Crystal & Symmetry & Case & Method & Remark & Result \\
\hline
Sc4GaC2Bi & P-6m2 & - & HISS & - & calculated band gap 0.00 eV \\
Ba4CaAl5Sn & P-6m2 & neutral Al vacancy (3-fold site), 33-atom cell & BEEF-vdW & doubtful: the average over energy may be far from the value at the Fermi level itself, and can even change the other way & density of states within about 0.4 eV of the Fermi level 0.421 states/eV per atom \\